| Crystal | Space group | Theory | Remark | Result |
|---|---|---|---|---|
| CuS2Br | P2_1/c, monoclinic | HSE06 | - | calculated smallest valence-to-conduction band separation at the same k-point 1.75 eV; calculated band gap including spin-orbit coupling 1.69 eV |
| orthorhombic zirconium tungsten phosphate | - | HSE06 | - | calculated smallest valence-to-conduction band separation at the same k-point 5.30 eV; calculated band gap including spin-orbit coupling 5.28 eV; calculated minimum direct band gap with spin-orbit coupling 5.29 eV |
| UOCl2 | Pbam | HSE06 | - | calculated smallest valence-to-conduction band separation at the same k-point 2.74 eV |
| PuHCl5 | C2/c, monoclinic | HSE06 | - | calculated smallest valence-to-conduction band separation at the same k-point 2.46 eV |
| Na2DyIO6 | P2_1/c, monoclinic | HSE06 | 4f levels left out | calculated smallest valence-to-conduction band separation at the same k-point 4.66 eV; calculated band gap including spin-orbit coupling 4.64 eV; calculated minimum direct band gap with spin-orbit coupling 4.66 eV |
| LiAc2BiO6 | P2_1/c, monoclinic | r²SCAN | - | calculated smallest valence-to-conduction band separation at the same k-point 3.01 eV; calculated band gap including spin-orbit coupling 2.69 eV |
| FrF2 | I4/mmm, tetragonal | r²SCAN | - | calculated smallest valence-to-conduction band separation at the same k-point 2.46 eV; calculated band gap including spin-orbit coupling 2.35 eV |
| Cs3PdO2 | Pnnm, orthorhombic | HSE06 | - | calculated smallest valence-to-conduction band separation at the same k-point 1.80 eV |